Simulation summary

hydroxyl-covered (0001) face of alpha-Al2O3 with 15.3 bridged OH groups/nm², gain peak (mostly the O-H stretch of weakly hydrogen-bonded OH bonded to two Al) in the infrared difference spectrum (after less before, reacting groups only, field normal to the surface, 20 cm-1 line width) of the step O-H* + SiH2Cl2 → O-SiH2Cl* + HCl, 1.4 nm² cell by r2SCAN+rVV10 (remark: such values missed their lab check in r2SCAN+rVV10; the product may have lower forms) => harmonic wavenumber 3795 cm-1
ZnInGaO4 (No. 160), Pt atom occupying a Zn lattice site, with the pure elements as reservoirs by r2SCAN with HSE06 band edges (remark: not checked against measurements) => formation energy with Fermi level in mid gap 3.87 eV, most stable charge with Fermi level in mid gap 1 e
the reaction CH2* → CH* + H* on Cu(111) by harmonic transition-state theory on RPBE//rev-vdW-DF2 => log10 of the forward rate constant in s⁻¹ (200 °C) 2.8, log10 of the forward rate constant in s⁻¹ (300 °C) 4.5, log10 of the forward rate constant in s⁻¹ (400 °C) 5.7, log10 of the backward rate constant in s⁻¹ (300 °C, per site at unit coverages) 8.3
RuAl (No. 221), (6 -1 1) facet, unreconstructed, vicinal to Al-ended (100), second lowest-energy edge termination in PBEsol at midway chemical potentials, whose least coordinated atom is Al with 4 neighbours, with 1 more Al atom per period than the crystal and its terraces would have by DFT (PBEsol) (remark: not checked against measurements) => work function 3.66 eV
Ru, diffusion of the Ti_Ru-V_Ru complex, path: the lowest for long-range travel by DFT (PBEsol) (remark: a rival form or path lies close; this method missed its lab check) => lowest principal value of the saddle's elastic dipole less the ground state's orientation average (positive if it expands the crystal) -1.2 eV, middle principal value of the saddle's elastic dipole less the ground state's orientation average (positive if it expands the crystal) 0.5 eV, highest principal value of the saddle's elastic dipole less the ground state's orientation average (positive if it expands the crystal) 11.9 eV
gaseous Au(CNMe), name: (methyl isocyanide)gold by B2GP-PLYP-D3(BJ)//ωB97X-D3(BJ) (remark: not checked against measurements) => vertical ionization energy 6.42 eV, adiabatic ionization energy 6.32 eV, adiabatic electron affinity (the anion is in loosely held pieces) 1.72 eV, anion vertical detachment energy (the anion is in loosely held pieces) 2.67 eV
SiOCH, modeled as methylated amorphous SiO2 with 2.8 Si-CH3 and 1.4 OH per nm², reaction O-H* + Ru(EtCp)2 → O-Ru(EtCp)* + EtCpH (Ru(EtCp)2 = bis(ethylcyclopentadienyl)ruthenium) at a full inhibitor layer of bis(dimethylamino)dimethylsilane (bound by SiMe2(NMe2)2 + H* → SiC4H12N* + C2H7N; 0.7 per nm²), 1.45 nm² cell, gas at 10 Pa by transition-state theory on rev-vdW-DF2//r2SCAN+rVV10 (remark: not checked against measurements; an unconfirmed saddle; one patch of a glass that a learned potential made; the slab may have a lower form; with estimated vibrations) => log10 of the net rate per site in s⁻¹, ignoring competing reactions (150 °C) -23.9, log10 of the net rate per site in s⁻¹, ignoring competing reactions (250 °C) -18.5, log10 of the net rate per site in s⁻¹, ignoring competing reactions (350 °C) -15.0
amorphous indium gallium zinc oxide with an atomic ratio of In:Ga:Zn = 3:1:2, Zn atom (neighbours O at 1.97, 1.99, 2.08 and 2.18 Å; H at 1.78 Å; nearest metal Zn at 2.82 Å; 1.78 Å from the defect) at interstitial H (charge -1; as H on metal; nearest metals Zn at 1.8 Å, In at 1.8 Å, Ga at 2.3 Å, Zn at 2.6 Å and In at 3.5 Å) by LAK ΔSCF on r2SCAN geometries (remark: not checked against measurements; a learned potential made the glass; usually not the lowest form at this charge; without the cell's charged background, about 0.2 eV higher per unit of positive charge) => core-level Zn 2p binding-energy shift (relative to its element's mean in the defect-free film) 0.20 eV